Calculated properties

When MgS₂ [Pa3̄, cubic] is calculated with r²SCAN0, the computed energy band gap is 4.63 eV.
We ran rev-vdW-DF2 on ordered Hg₀.₂₅Cd₀.₇₅S₀.₇₅Te₀.₂₅ [R3m, rhombohedral] and found that its computed energy band gap is 0.00 eV.
When WAs₂ [P6̄m2, hexagonal] is calculated with LDA, the lowest optical phonon frequency at Γ (imaginary shown as negative) is 183.1 cm-1.
When SnZrTi₂S₈ [Cm, monoclinic] is calculated with rVV10, the density is 3.554 g/cm³, the mean nearest-neighbor separation is 2.484 Å, the cell length a is 24.12 Å, the cell length b is 3.594 Å, the c lattice constant is 6.254 Å and the angle between the a and c axes of the conventional cell is 104.3 deg.
We ran LAK on Pt3Se2 [R32] and found that its mean density of states in a window of roughly ±0.2 eV centred on EF is 0.367 states/eV per atom.
When SnHfGe₂O₈ [Cmmm, orthorhombic] is calculated with r2SCAN, the bulk elastic modulus is 236 GPa.
We ran r²SCAN+D3(BJ) on ordered TaSe₀.₇₅S₁.₂₅ [P3m1, trigonal] and found that its cell volume per atom is 20.4 A^3/atom.
When Ca3SeC3 [P-6m2] is calculated with PBEsol (remark: without LO-TO splitting), the ω_max(Γ) is 1727 cm-1.